Relaxed structures from a DFT study of Ni on Cu's site at the 1/2⟨110⟩ 60° dislocation in Cu (Fm-3m)

They can include metastable forms and reference structures, such as a clean host or a free molecule. Learned potentials proposed many of the starting structures, and made any amorphous part.

The defect in the dipole's cell (Cu629Ni), relaxed in PBEsol with the first 432 atoms held:
630
Lattice="38.3183 0 -0.6299 1.134 24.7042 0.6525 0 0 7.559" pbc="T T T"
Cu 18.339 0.992 -0.262
Cu 22.832 0.849 -0.23
Cu 27.319 0.823 -0.156
Cu 19.851 2.97 -0.183
Cu 31.819 0.883 -0.057
Cu 24.316 2.868 -0.147
Cu 28.772 2.868 -0.083
Cu 25.798 4.902 -0.086
Cu 21.376 4.965 -0.121
Cu 16.905 5.121 -0.135
Cu 22.924 6.986 -0.073
Cu 18.603 7.118 -0.092
Cu 36.321 1.027 0.007
Cu 33.232 2.956 -0.027
Cu 37.722 3.107 0.033
Cu 30.205 4.933 -0.049
Cu 34.618 5.036 -0.019
Cu 20.152 9.137 -0.045
Cu 21.645 11.161 -0.004
Cu 20.353 15.375 0.083
Cu 1.882 7.311 0.271
Cu 22.476 23.546 0.329
Cu 2.519 1.179 0.718
Cu 0.779 5.183 0.729
Cu 39.147 21.733 0.676
Cu 3.948 3.23 0.837
Cu 7.054 1.239 0.867
Cu 20.588 0.906 1.011
Cu 16.083 1.089 0.986
Cu 11.574 1.232 0.953
Cu 8.514 3.272 1.002
Cu 5.376 5.264 1.049
Cu 25.073 0.823 1.06
Cu 22.087 2.905 1.091
Cu 26.544 2.857 1.143
Cu 17.604 3.058 1.067
Cu 13.071 3.241 1.051
Cu 19.151 5.034 1.129
Cu 14.624 5.216 1.125
Cu 9.965 5.306 1.124
Cu 38.073 7.225 1.056
Cu 29.57 0.842 1.157
Cu 34.068 0.947 1.237
Cu 31.001 2.902 1.207
Cu 23.59 4.921 1.154
Cu 28.002 4.907 1.194
Cu 32.408 4.977 1.225
Cu 20.756 7.04 1.176
Cu 25.098 6.959 1.198
Cu 16.478 7.215 1.163
Cu 8.213 7.37 1.197
Cu 12.332 7.409 1.169
Cu 22.288 9.067 1.22
Cu 18.027 9.23 1.212
Cu 13.807 9.441 1.219
Cu 9.595 9.493 1.25
Cu 35.471 3.026 1.258
Cu 36.843 5.107 1.274
Cu 5.38 9.435 1.33
Cu 19.519 11.247 1.256
Cu 6.79 11.538 1.327
Cu 15.279 11.455 1.26
Cu 11.032 11.574 1.276
Cu 20.992 13.262 1.296
Cu 16.753 13.47 1.3
Cu 8.23 13.638 1.325
Cu 12.496 13.624 1.302
Cu 18.243 15.485 1.344
Cu 9.696 15.72 1.333
Cu 13.987 15.659 1.337
Cu 6.839 17.767 1.347
Cu 3.883 19.775 1.335
Cu 2.234 23.81 1.326
Cu 4.005 7.338 1.35
Cu 2.533 11.462 1.442
Cu 3.964 13.57 1.393
Cu 5.401 15.675 1.358
Cu 19.789 17.499 1.393
Cu 2.503 17.683 1.365
Cu 15.524 17.684 1.382
Cu 11.186 17.778 1.36
Cu 21.692 19.502 1.432
Cu 17.148 19.687 1.429
Cu 8.288 19.837 1.367
Cu 12.703 19.811 1.406
Cu 5.296 21.849 1.355
Cu 9.753 21.882 1.421
Cu 6.732 23.905 1.412
Cu 1.119 9.351 1.524
Cu 18.7 21.659 1.49
Cu 14.21 21.822 1.469
Cu 15.713 23.815 1.548
Cu 11.227 23.913 1.505
Cu 24.729 23.501 1.611
Cu 20.22 23.628 1.573
Cu 0.26 1.11 1.93
Cu 38.3 23.733 1.927
Cu 1.669 3.186 1.986
Cu 4.785 1.219 2.052
Cu 9.318 1.248 2.18
Cu 13.827 1.177 2.232
Cu 6.231 3.251 2.2
Cu 3.078 5.236 2.17
Cu 22.832 0.849 2.29
Cu 18.339 0.992 2.257
Cu 19.851 2.97 2.336
Cu 15.343 3.156 2.32
Cu 10.794 3.279 2.294
Cu 27.319 0.823 2.363
Cu 24.316 2.868 2.373
Cu 28.772 2.868 2.437
Cu 25.798 4.902 2.434
Cu 21.376 4.965 2.399
Cu 16.905 5.121 2.384
Cu 7.662 5.286 2.365
Cu 12.299 5.29 2.387
Cu 22.924 6.986 2.447
Cu 18.603 7.118 2.427
Cu 14.389 7.326 2.424
Cu 10.282 7.41 2.438
Cu 31.819 0.883 2.463
Cu 36.321 1.027 2.526
Cu 33.232 2.956 2.492
Cu 30.205 4.933 2.47
Cu 34.618 5.036 2.501
Cu 6.117 7.343 2.503
Cu 20.152 9.137 2.475
Cu 15.915 9.339 2.473
Cu 7.49 9.461 2.54
Cu 11.7 9.499 2.49
Cu 21.645 11.161 2.515
Cu 17.398 11.351 2.517
Cu 13.156 11.537 2.525
Cu 37.722 3.107 2.552
Cu 4.665 11.505 2.634
Cu 8.911 11.566 2.556
Cu 18.872 13.364 2.558
Cu 6.098 13.609 2.611
Cu 10.362 13.648 2.569
Cu 14.627 13.561 2.56
Cu 20.353 15.375 2.603
Cu 16.121 15.583 2.602
Cu 7.548 15.706 2.6
Cu 11.843 15.705 2.593
Cu 4.669 17.732 2.61
Cu 13.359 17.744 2.632
Cu 9.011 17.784 2.611
Cu 1.675 19.72 2.579
Cu 6.086 19.815 2.609
Cu 10.493 19.836 2.647
Cu 3.066 21.799 2.589
Cu 7.524 21.876 2.647
Cu 4.482 23.87 2.623
Cu 3.256 9.406 2.669
Cu 3.254 15.63 2.651
Cu 17.672 17.601 2.65
Cu 19.401 19.596 2.692
Cu 14.919 19.76 2.68
Cu 16.449 21.751 2.742
Cu 11.98 21.866 2.709
Cu 8.982 23.918 2.724
Cu 1.882 7.311 2.79
Cu 20.964 21.561 2.758
Cu 22.476 23.546 2.849
Cu 17.964 23.725 2.821
Cu 13.468 23.881 2.791
Cu 2.519 1.179 3.238
Cu 0.779 5.183 3.249
Cu 39.147 21.733 3.195
Cu 7.054 1.239 3.387
Cu 3.948 3.23 3.357
Cu 20.588 0.906 3.531
Cu 16.083 1.089 3.505
Cu 11.574 1.232 3.472
Cu 8.514 3.272 3.521
Cu 25.073 0.823 3.579
Cu 22.087 2.905 3.61
Cu 17.604 3.058 3.587
Cu 13.071 3.241 3.571
Cu 19.151 5.034 3.649
Cu 14.624 5.216 3.644
Cu 5.376 5.264 3.569
Cu 9.965 5.306 3.644
Cu 38.073 7.225 3.576
Cu 29.57 0.842 3.676
Cu 26.544 2.857 3.662
Cu 31.001 2.902 3.727
Cu 23.59 4.921 3.674
Cu 28.002 4.907 3.713
Cu 32.408 4.977 3.744
Cu 20.756 7.04 3.696
Cu 25.098 6.959 3.718
Cu 16.478 7.215 3.683
Cu 8.213 7.37 3.717
Cu 12.332 7.409 3.689
Cu 22.288 9.067 3.739
Cu 18.027 9.23 3.732
Cu 13.807 9.441 3.739
Cu 34.068 0.947 3.757
Cu 35.471 3.026 3.777
Cu 36.843 5.107 3.793
Cu 5.38 9.435 3.849
Cu 9.595 9.493 3.769
Cu 19.519 11.247 3.776
Cu 6.79 11.538 3.847
Cu 15.279 11.455 3.779
Cu 11.032 11.574 3.796
Cu 20.992 13.262 3.816
Cu 16.753 13.47 3.819
Cu 8.23 13.638 3.844
Cu 12.496 13.624 3.822
Cu 2.234 23.81 3.846
Cu 4.005 7.338 3.87
Cu 3.964 13.57 3.913
Cu 18.243 15.485 3.864
Cu 5.401 15.675 3.878
Cu 9.696 15.72 3.853
Cu 13.987 15.659 3.857
Cu 19.789 17.499 3.913
Cu 2.503 17.683 3.885
Cu 15.524 17.684 3.902
Cu 6.839 17.767 3.866
Cu 11.186 17.778 3.88
Cu 17.148 19.687 3.948
Cu 3.883 19.775 3.854
Cu 8.288 19.837 3.887
Cu 12.703 19.811 3.925
Cu 5.296 21.849 3.875
Cu 9.753 21.882 3.941
Cu 6.732 23.905 3.932
Cu 1.119 9.351 4.043
Cu 2.533 11.462 3.961
Cu 21.692 19.502 3.951
Cu 18.7 21.659 4.01
Cu 14.21 21.822 3.989
Cu 11.227 23.913 4.024
Cu 24.729 23.501 4.13
Cu 20.22 23.628 4.093
Cu 15.713 23.815 4.068
Cu 0.26 1.11 4.449
Cu 38.3 23.733 4.447
Cu 1.669 3.186 4.505
Cu 4.785 1.219 4.571
Cu 9.318 1.248 4.7
Cu 6.231 3.251 4.719
Cu 3.078 5.236 4.69
Cu 22.832 0.849 4.81
Cu 18.339 0.992 4.777
Cu 13.827 1.177 4.751
Cu 15.343 3.156 4.84
Cu 10.794 3.279 4.814
Cu 27.319 0.823 4.883
Cu 24.316 2.868 4.892
Cu 19.851 2.97 4.856
Cu 21.376 4.965 4.919
Cu 16.905 5.121 4.904
Cu 7.662 5.286 4.885
Cu 12.299 5.29 4.907
Cu 18.603 7.118 4.947
Cu 14.389 7.326 4.943
Cu 31.819 0.883 4.982
Cu 36.321 1.027 5.046
Cu 28.772 2.868 4.956
Cu 33.232 2.956 5.012
Cu 25.798 4.902 4.953
Cu 30.205 4.933 4.99
Cu 34.618 5.036 5.02
Cu 22.924 6.986 4.966
Cu 6.117 7.343 5.022
Cu 10.282 7.41 4.958
Cu 20.152 9.137 4.994
Cu 15.915 9.339 4.992
Cu 11.7 9.499 5.01
Cu 21.645 11.161 5.035
Cu 17.398 11.351 5.037
Cu 13.156 11.537 5.045
Cu 37.722 3.107 5.072
Cu 7.49 9.461 5.06
Cu 8.911 11.566 5.076
Cu 18.872 13.364 5.078
Cu 6.098 13.609 5.131
Cu 10.362 13.648 5.089
Cu 14.627 13.561 5.08
Cu 20.353 15.375 5.122
Cu 16.121 15.583 5.122
Cu 7.548 15.706 5.12
Cu 11.843 15.705 5.113
Cu 4.669 17.732 5.129
Cu 9.011 17.784 5.13
Cu 1.675 19.72 5.099
Cu 6.086 19.815 5.129
Cu 3.066 21.799 5.109
Cu 4.482 23.87 5.142
Cu 3.256 9.406 5.188
Cu 4.665 11.505 5.153
Cu 3.254 15.63 5.17
Cu 17.672 17.601 5.17
Cu 13.359 17.744 5.151
Cu 19.401 19.596 5.211
Cu 10.493 19.836 5.167
Cu 14.919 19.76 5.199
Cu 7.524 21.876 5.167
Cu 11.98 21.866 5.229
Cu 8.982 23.918 5.244
Cu 1.882 7.311 5.31
Cu 20.964 21.561 5.278
Cu 16.449 21.751 5.262
Cu 17.964 23.725 5.341
Cu 13.468 23.881 5.311
Cu 22.476 23.546 5.368
Cu 39.147 21.733 5.715
Cu 2.519 1.179 5.758
Cu 0.779 5.183 5.768
Cu 7.054 1.239 5.907
Cu 3.948 3.23 5.877
Cu 16.083 1.089 6.025
Cu 11.574 1.232 5.992
Cu 8.514 3.272 6.041
Cu 25.073 0.823 6.099
Cu 20.588 0.906 6.05
Cu 22.087 2.905 6.13
Cu 17.604 3.058 6.107
Cu 13.071 3.241 6.09
Cu 5.376 5.264 6.088
Cu 38.073 7.225 6.096
Cu 29.57 0.842 6.196
Cu 26.544 2.857 6.182
Cu 31.001 2.902 6.247
Cu 23.59 4.921 6.194
Cu 28.002 4.907 6.233
Cu 19.151 5.034 6.168
Cu 14.624 5.216 6.164
Cu 9.965 5.306 6.164
Cu 20.756 7.04 6.215
Cu 25.098 6.959 6.237
Cu 16.478 7.215 6.202
Cu 8.213 7.37 6.236
Cu 12.332 7.409 6.209
Cu 34.068 0.947 6.277
Cu 35.471 3.026 6.297
Cu 32.408 4.977 6.264
Cu 36.843 5.107 6.313
Cu 22.288 9.067 6.259
Cu 18.027 9.23 6.251
Cu 13.807 9.441 6.258
Cu 9.595 9.493 6.289
Cu 19.519 11.247 6.296
Cu 15.279 11.455 6.299
Cu 11.032 11.574 6.316
Cu 20.992 13.262 6.335
Cu 16.753 13.47 6.339
Cu 12.496 13.624 6.342
Cu 4.005 7.338 6.389
Cu 5.38 9.435 6.369
Cu 6.79 11.538 6.367
Cu 3.964 13.57 6.433
Cu 8.23 13.638 6.364
Cu 18.243 15.485 6.384
Cu 5.401 15.675 6.397
Cu 9.696 15.72 6.373
Cu 13.987 15.659 6.377
Cu 19.789 17.499 6.433
Cu 2.503 17.683 6.404
Cu 15.524 17.684 6.422
Cu 6.839 17.767 6.386
Cu 11.186 17.778 6.4
Cu 3.883 19.775 6.374
Cu 8.288 19.837 6.406
Cu 12.703 19.811 6.445
Cu 5.296 21.849 6.395
Cu 2.234 23.81 6.365
Cu 2.533 11.462 6.481
Cu 21.692 19.502 6.471
Cu 17.148 19.687 6.468
Cu 18.7 21.659 6.53
Cu 14.21 21.822 6.509
Cu 9.753 21.882 6.461
Cu 6.732 23.905 6.452
Cu 11.227 23.913 6.544
Cu 1.119 9.351 6.563
Cu 24.729 23.501 6.65
Cu 20.22 23.628 6.614
Cu 15.713 23.815 6.588
Cu 0.26 1.11 6.969
Cu 1.669 3.186 7.025
Cu 38.3 23.733 6.966
Cu 4.785 1.219 7.091
Cu 9.318 1.248 7.22
Cu 6.231 3.251 7.239
Cu 3.078 5.236 7.209
Cu 13.827 1.177 7.271
Cu 10.794 3.279 7.334
Cu 15.343 3.156 7.359
Cu 7.662 5.286 7.405
Cu 12.299 5.29 7.426
Cu 6.117 7.343 7.542
Cu 14.389 7.326 7.463
Cu 10.282 7.41 7.478
Cu 15.915 9.339 7.512
Cu 11.7 9.499 7.53
Cu 7.49 9.461 7.58
Cu 17.398 11.351 7.556
Cu 13.156 11.537 7.565
Cu 8.911 11.566 7.595
Cu 18.872 13.364 7.599
Cu 10.362 13.648 7.61
Cu 14.627 13.561 7.599
Cu 16.121 15.583 7.641
Cu 7.548 15.706 7.64
Cu 11.843 15.705 7.633
Cu 4.669 17.732 7.649
Cu 1.675 19.72 7.619
Cu 6.086 19.815 7.648
Cu 3.066 21.799 7.628
Cu 3.256 9.406 7.708
Cu 4.665 11.505 7.673
Cu 6.098 13.609 7.651
Cu 3.254 15.63 7.69
Cu 17.672 17.601 7.689
Cu 13.359 17.744 7.671
Cu 9.011 17.784 7.651
Cu 19.401 19.596 7.732
Cu 10.493 19.836 7.686
Cu 14.919 19.76 7.72
Cu 7.524 21.876 7.688
Cu 11.98 21.866 7.75
Cu 4.482 23.87 7.662
Cu 20.964 21.561 7.798
Cu 16.449 21.751 7.781
Cu 8.982 23.918 7.763
Cu 13.468 23.881 7.83
Cu 17.964 23.725 7.86
Cu 37.302 9.268 -0.253
Cu 34.446 11.24 -0.176
Cu 27.273 6.958 -0.054
Cu 31.613 7.02 -0.056
Cu 35.933 7.139 -0.117
Cu 33.022 9.125 -0.105
Cu 30.176 11.143 -0.063
Cu 31.603 13.256 -0.085
Cu 24.434 9.029 -0.037
Cu 28.73 9.041 -0.048
Cu 25.912 11.092 -0.016
Cu 23.117 13.19 0.029
Cu 27.363 13.181 -0.007
Cu 28.786 15.286 0.009
Cu 30.154 17.386 0.037
Cu 24.57 15.238 0.061
Cu 25.976 17.338 0.113
Cu 21.869 17.389 0.131
Cu 24.026 19.44 0.169
Cu 28.651 19.457 0.197
Cu 25.515 21.459 0.268
Cu 33.238 19.508 0.442
Cu 30.08 21.49 0.38
Cu 26.987 23.492 0.387
Cu 31.522 23.527 0.525
Cu 34.637 21.571 0.591
Cu 36.044 23.65 0.636
Cu 37.773 19.651 0.664
Cu 36.517 17.538 0.843
Cu 38.01 13.446 0.907
Cu 36.581 11.315 0.997
Cu 35.151 15.407 1.003
Cu 35.164 9.187 1.094
Cu 33.74 13.294 1.096
Cu 29.445 6.981 1.209
Cu 33.777 7.072 1.185
Cu 26.583 9.022 1.221
Cu 30.877 9.077 1.191
Cu 28.045 11.111 1.225
Cu 32.31 11.186 1.15
Cu 29.486 13.22 1.219
Ni 30.89 15.309 1.21
Cu 32.258 17.389 1.165
Cu 23.778 11.107 1.252
Cu 25.241 13.165 1.275
Cu 22.462 15.279 1.335
Cu 26.676 15.254 1.299
Cu 28.05 17.377 1.349
Cu 1.109 15.571 1.445
Cu 23.923 17.323 1.384
Cu 26.356 19.436 1.433
Cu 30.936 19.474 1.532
Cu 23.238 21.484 1.508
Cu 27.798 21.471 1.566
Cu 29.253 23.504 1.707
Cu 32.361 21.513 1.751
Cu 35.528 19.575 1.858
Cu 36.899 21.653 1.904
Cu 33.785 23.575 1.852
Cu 38.662 17.619 2.03
Cu 38.716 11.397 2.162
Cu 37.288 15.494 2.155
Cu 34.385 17.447 2.239
Cu 37.301 9.267 2.267
Cu 34.446 11.24 2.344
Cu 35.875 13.364 2.262
Cu 35.933 7.139 2.403
Cu 33.022 9.125 2.414
Cu 31.604 13.255 2.424
Cu 33.008 15.344 2.378
Cu 27.273 6.959 2.466
Cu 31.613 7.02 2.464
Cu 24.434 9.029 2.483
Cu 28.73 9.041 2.472
Cu 25.912 11.092 2.503
Cu 30.176 11.143 2.456
Cu 23.117 13.19 2.549
Cu 27.362 13.181 2.512
Cu 28.787 15.285 2.517
Cu 30.155 17.384 2.544
Cu 24.571 15.237 2.581
Cu 25.976 17.338 2.633
Cu 1.827 13.518 2.715
Cu 21.869 17.389 2.651
Cu 24.026 19.44 2.688
Cu 28.653 19.456 2.718
Cu 25.516 21.459 2.787
Cu 30.08 21.491 2.898
Cu 26.987 23.492 2.907
Cu 33.24 19.515 2.96
Cu 31.522 23.527 3.045
Cu 34.638 21.572 3.111
Cu 37.773 19.651 3.184
Cu 36.044 23.65 3.156
Cu 38.009 13.446 3.427
Cu 36.515 17.538 3.362
Cu 36.581 11.315 3.517
Cu 35.15 15.409 3.522
Cu 35.164 9.188 3.614
Cu 33.737 13.295 3.614
Cu 29.445 6.98 3.729
Cu 33.777 7.072 3.705
Cu 26.582 9.022 3.741
Cu 30.876 9.077 3.711
Cu 28.044 11.108 3.745
Cu 32.309 11.187 3.669
Cu 29.481 13.21 3.739
Cu 30.891 15.31 3.722
Cu 32.264 17.403 3.685
Cu 23.778 11.107 3.772
Cu 25.241 13.164 3.795
Cu 26.678 15.254 3.817
Cu 22.462 15.279 3.854
Cu 23.924 17.323 3.904
Cu 28.053 17.376 3.868
Cu 1.109 15.571 3.965
Cu 26.354 19.437 3.953
Cu 23.238 21.484 4.027
Cu 30.935 19.48 4.052
Cu 27.797 21.471 4.087
Cu 29.253 23.505 4.226
Cu 32.362 21.516 4.271
Cu 35.528 19.576 4.378
Cu 36.9 21.653 4.424
Cu 33.786 23.576 4.372
Cu 38.662 17.619 4.549
Cu 38.716 11.397 4.681
Cu 37.288 15.494 4.675
Cu 37.302 9.267 4.786
Cu 35.874 13.364 4.781
Cu 34.388 17.447 4.76
Cu 35.932 7.14 4.923
Cu 33.021 9.126 4.934
Cu 34.445 11.241 4.863
Cu 31.605 13.248 4.949
Cu 33.014 15.346 4.903
Cu 27.273 6.958 4.986
Cu 31.613 7.019 4.983
Cu 24.434 9.029 5.002
Cu 28.73 9.04 4.991
Cu 25.912 11.091 5.023
Cu 30.176 11.142 4.976
Cu 27.362 13.18 5.032
Cu 28.782 15.285 5.043
Cu 23.117 13.19 5.068
Cu 24.571 15.237 5.1
Cu 30.153 17.397 5.071
Cu 1.827 13.518 5.235
Cu 25.978 17.338 5.152
Cu 21.869 17.389 5.171
Cu 24.025 19.44 5.208
Cu 28.651 19.456 5.238
Cu 25.515 21.459 5.307
Cu 30.079 21.493 5.418
Cu 26.987 23.493 5.426
Cu 33.238 19.513 5.479
Cu 34.637 21.571 5.631
Cu 31.523 23.528 5.565
Cu 37.773 19.651 5.704
Cu 36.043 23.65 5.675
Cu 38.008 13.447 5.946
Cu 36.517 17.538 5.882
Cu 36.581 11.315 6.037
Cu 35.15 15.408 6.044
Cu 35.164 9.188 6.134
Cu 33.738 13.295 6.136
Cu 29.445 6.98 6.249
Cu 33.777 7.072 6.224
Cu 30.876 9.077 6.231
Cu 32.309 11.187 6.191
Cu 32.264 17.402 6.204
Cu 26.582 9.022 6.261
Cu 23.778 11.107 6.292
Cu 28.044 11.108 6.265
Cu 25.242 13.165 6.315
Cu 29.481 13.211 6.258
Cu 26.677 15.254 6.339
Cu 30.889 15.312 6.258
Cu 22.462 15.279 6.374
Cu 23.923 17.323 6.423
Cu 28.054 17.376 6.39
Cu 1.11 15.571 6.484
Cu 26.354 19.437 6.472
Cu 23.237 21.484 6.547
Cu 30.932 19.477 6.571
Cu 27.797 21.472 6.605
Cu 29.253 23.504 6.746
Cu 32.362 21.513 6.791
Cu 35.527 19.574 6.897
Cu 36.899 21.653 6.944
Cu 33.785 23.575 6.892
Cu 38.662 17.619 7.069
Cu 38.716 11.397 7.201
Cu 37.288 15.494 7.194
Cu 35.875 13.364 7.301
Cu 34.388 17.445 7.279
Cu 33.008 15.345 7.428
Cu 1.827 13.518 7.754
